Compound  Symmetry  System  Theory  Calculated band-gap energy [eV]  measured
Ti5SSe9  P3m1  -  HISS+SOC  0.00  -
intermetallic Pd₂MnGa  Fm3̄m  at 5 GPa  GGA-PBEsol  0.00  -
intermetallic LaPd₂Ga  P6₃/mmc  -  HSE06  0.00  -
C₂₆H₈I₂F₁₄N₂O₄  P1̄  -  HISS+SOC  2.56  -
In  Im-3m  -  HSE03  0.00  In (phase not stated): band gap = 0 eV (a metal, no gap)
CeCu2Si2  I4/mmm  at 12 GPa  SCAN  0.00  CeCu2Si2 (I4/mmm) at ambient pressure: band gap = 0 eV (a metal, no gap)
La₂BiTe (lanthanum bismuth telluride)  Cmme  -  HSE06  0.00  -
Pb₄SnSe₂Te₃  R3̄m  +2.25% biaxial (0001) strain at constant perpendicular cell length  GW (G0W0@r2SCAN)  0.63  -
SrIrNi  Imma  -0.8% uniaxial strain along [100]  r²SCAN  0.00  -
Cu₂HgSiSSe₃  Cm  -  evGW@r2SCAN  0.56  -
intermetallic Ir₅Ni  Amm2  at 2 GPa  GGA-PBEsol  0.00  -
TaSe₂ (tantalum selenide)  R3̄m  +1.6% biaxial (0001) strain at constant perpendicular cell length  r2SCAN+rVV10  0.00  unstrained TaSe2 (2H, P63/mmc): band gap = 0 eV (a metal, no gap)